crystal & space group & system & functional & remark & surface energy [J/m2] \\
\hline
orthorhombic ordered TaW$_{0.5}$Mo$_{1.5}$ & Amm2, #38 & (010) surface plane, 9.2-Å-thick slab & PET-MAD-S 1.6 (machine-learned potential) & - & 2.89 \\
tetragonal Hf$_{3}$Ge$_{2}$ & P4/mbm, #127 & (100) surface plane, 10.7-Å-thick slab & MACE-MPA-0 (machine-learned potential) & - & 2.02 \\
monoclinic Sn$_{5}$Sb & Cm, #8 & (010) surface plane, 6.0-Å-thick slab & rev-vdW-DF2 & doubtful: it includes the strain energy of another functional's geometry & 0.36 \\
monoclinic NbWSi$_{4}$ & C2/m, #12 & (100) surface plane, 8.0-Å-thick slab & MACE-MPA-0 (machine-learned potential) & - & 1.96 \\
tetragonal CoNi$_{2}$Al$_{3}$ & P4/mmm, #123 & (110) surface plane, 6.0-Å-thick slab & PET-OMAD-S (machine-learned potential) & - & 1.89 \\
antifluorite Rh$_{2}$P & - & (111) surface plane, 12.7-Å-thick slab & DFT-PBE & doubtful: it includes the strain energy of another functional's geometry & 1.51 \\
rock-salt TiN & Fm$\bar{3}$m, #225 & (110) surface plane, 10.5-Å-thick slab & DFT (LDA) & doubtful: it includes the strain energy of another functional's geometry & 3.19 \\
tetragonal LaIrP & I4$_{1}$md, #109 & (110) surface plane, 4.4-Å-thick slab & DFT-PBE & doubtful: it includes the strain energy of another functional's geometry & 1.02 \\